DFT results

| Formula | Symmetry | Case | Theory | Remark | Result |
|---|---|---|---|---|---|
| D022 NbPd3 | - | - | PBE | - | DOS within ~0.2 eV of EF 0.468 states/eV per atom; average band velocity magnitude at EF 4.589 10⁵ m/s |
| MnZnSe2 | R3m | - | PBEsol+U | - | largest single-site spin moment (m_max) 4.567 μB |
| CoNiGeSi | Pmc21 | (010) surface, 5.9 Å film | PBEsol | - | vacuum work function 4.36 eV |
| OsCoSb4 | P2/m, #10 | (110) slab, t_film = 8.5 Å | LDA | - | mean distance to the closest neighbouring atom 2.474 angstrom; extent of the slab's atomic coordinates along the surface normal 6.561 angstrom; minimum nearest-neighbour distance 2.440 angstrom |
| Si | - | (111) slab, slab thickness 9.4 Å, H-passivated | r2SCAN | - | nucleus-to-nucleus film thickness excluding hydrogen atoms 7.008 angstrom; smallest separation between two non-hydrogen atoms 2.347 angstrom |
| ReWS4 | Pm, #6 | atomically thin sheet, layer count 2 | LDA | - | DOS within ~0.2 eV of EF 0.457 states/eV per atom |
| CaBrCl | P2/m | - | PBEsol | - | E_f -2.31 eV/atom |
| SnPtS4 | P2/m, #10 | - | LDA | doubtful: it includes the strain energy of another functional's geometry | E_f -0.55 eV/atom |
| HfZr2MoB8 | Pmmm, #47 | neutral Mo antisite on the Zr site (site 1 of 2), vs. pure elements, 24 atoms/cell | PBEsol | - | defect formation energy 2.33 eV |
| tetragonal SrSnO3 | I4/mcm, #140 | - | LDA | doubtful | directional harmonic mean hole mass ⟨1/mh*⟩⁻¹ 2.337 mₑ |
| ordered PbS0.5Se0.5 | R-3m, #166 | (11-20) slab, t_film = 8.6 Å | HSE06@PBE | - | ionization energy 5.03 eV |
| GaAl6PAs6 | Imm2, #44 | neutral Al vacancy (site 3 of 6), vs. pure elements, 28 atoms/cell | LDA | doubtful: it includes the strain energy of another functional's geometry | defect formation energy 4.21 eV |